crystal & space group & functional & result \\
\hline
PbCd$_2$Ni$_6$Te$_3$O$_{18}$ & P6$_3$/m, No. 176 & HSE06 hybrid DFT & theoretical smallest direct band-gap energy E$_g$,dir 3.59 eV; theoretical E$_g$^SOC 3.52 eV \\
Co2OF3 & Imma & r2SCAN+U & theoretical smallest direct band-gap energy E$_g$,dir 1.35 eV \\